r2SCAN+rVV10 gives CaMnGe [P4/nmm] a heat of formation of -0.63 eV/atom.
HSE06 gives Sr2IrH5 [I4mm] a theoretical VBM–CBM gap of 1.20 eV.
r2SCAN predicts that Ba2CuScO4 [P4/mmm] has a shear elastic modulus of 39 GPa and an E-modulus of 103 GPa.
r2SCAN gives NaTl2Bi [Fm-3m] a net spin moment of 0.00 Bohr magnetons per atom.